DFT results

potassium lithium vanadium fluoride (K₃LiV₂F₉) [C2/m] by r2SCAN+U -> ΔHf -3.2 eV/atom
cerium gadolinium sulfide (CeGd₃S₆) [P2₁/m] by r2SCAN -> ΔHf -2.4 eV/atom